DFT results

Formula	Symmetry	Functional	Modulus of rigidity (G) [GPa]	Young's modulus (Y) [GPa]
CdIn₄Sb₄S	R3m	DFT-r2SCAN	21	55